Task: estimate the DFT (r2SCAN) result for BaSrO2 (Pmmn).
Answer: lowest hole effective mass in any crystal direction 0.35 m_e, m*_DOS,h 4.77 m_e, energy separation between the highest and second-highest valence bands at the VBM k-point 0.34 eV, minimum splitting between the top two valence bands near the VBM 0.11 eV and energy separation between the VBM and the opposite-spin valence band edge 0.00 eV

Task: estimate the a calculation of effective masses (r2SCAN on HSE06's structure, without spin-orbit coupling) result for LiZn3AsSe2 (Imm2).
Answer: lowest hole effective mass in any crystal direction 0.20 m_e, mh* along the heaviest direction 8.63 m_e, energy separation between the highest and second-highest valence bands at the VBM k-point 0.11 eV, smallest vertical gap to the next band up among states near the conduction band edge 1.90 eV, minimum splitting between the top two valence bands near the VBM 0.05 eV and larger of mean me* and mean mh* at the r²SCAN level 0.47 m_e

Task: estimate the a calculation of effective masses (r2SCAN on HSE06's structure, without spin-orbit coupling) result for Rb2Pb2O3 (R-3m).
Answer: lowest hole effective mass in any crystal direction 0.35 m_e, mh* along the heaviest direction 0.48 m_e, m*_DOS,h 0.36 m_e, energy separation between the highest and second-highest valence bands at the VBM k-point 1.30 eV and minimum splitting between the top two valence bands near the VBM 1.21 eV

Q: What does r2SCAN+D4 give for ScOI (Pmmn)?
A: The lowest hole effective mass in any crystal direction is 0.37 m_e, the energy separation between the highest and second-highest valence bands at the VBM k-point is 0.05 eV and the average in-plane mh* is 0.61 m_e.